Simulation summary

Compound  Symmetry  System  Theory  Result
Na2InAlSn4  P21  -  r²SCANh  theoretical least direct gap 1.15 eV; density 4.84 g/cm³; energy above competing phases 3 meV/atom
orthorhombic MoRu$_6$Al$_5$  Immm, no. 71  -  r2SCAN meta-GGA  volume 13.5 Å³ per atom
rhombohedral SrY$_3$Te$_4$  R3m, no. 160  -  r²SCAN, from the optical spectrum  plasma energy of the free electrons 2.83 eV
triclinic Tb$_4$Hf$_3$O$_{12}$(01$\bar{4}$) surface  P$\bar{1}$, no. 2  -  r2SCAN meta-GGA  surface energy 1.01 J/m²
orthorhombic MgSnO$_2$F$_2$  Pmmm, no. 47  -  HSE06 hybrid DFT  theoretical least direct gap 3.69 eV
CaTe2  Pa-3  -  r2SCAN meta-GGA  magnetic moment 0.00 μB per atom
rock-salt ZrS  Fm$\bar{3}$m, no. 225  -  the RPA on two polymorphs (on r²SCAN's orbitals)  energy above the other structure by the RPA 283 meV per atom
monoclinic Cs$_2$TiMo$_3$O$_{12}$  C2, no. 5  -  r2SCAN meta-GGA  theoretical band gap 3.46 eV
monoclinic ordered CdGeAs$_{0.5}$P$_{1.5}$(210) surface  C2, no. 5  -  r2SCAN meta-GGA  surface energy 0.71 J/m²
BiMgO3  R3  -  HSE06 with spin-orbit coupling  excess of the least direct gap over the band gap by HSE06 with spin-orbit coupling 0.65 eV; narrowing of HSE06's band gap by spin-orbit coupling 0.00 eV
rhombohedral Li$_7$I$_6$Br  R3, no. 146  -  r2SCAN meta-GGA  shear modulus 6 GPa; Young's modulus 16 GPa
orthorhombic BaBO$_3$  Pnma, no. 62  -  r2SCAN meta-GGA  mean linear thermal expansion at 300 K in the full quasi-harmonic approximation by r2SCAN 11.4 10⁻⁶/K; share of the positive part of the expansion at 300 K that modes with a negative Grüneisen parameter cancel, by r2SCAN 13 %; product of Young's modulus and the square of r2SCAN's mean linear expansion at 300 K 3.7 J/(m³ K²)
LiRuP  P4/nmm  -  r²SCAN with the coupling to phonons  Sommerfeld coefficient γ in r2SCAN 2.55 mJ/(mol K²)
In4As3P  Pmm2  -  r²SCAN+rVV10  formation energy -0.36 eV per atom
Mg4Be16Se17S3  P-4m2  (102) surface  r²SCAN+rVV10  surface energy 0.82 J/m²
rhombohedral MgZn$_3$GaAsSe$_4$  R3m, no. 160  -  r2SCAN meta-GGA  volume 23.4 Å³ per atom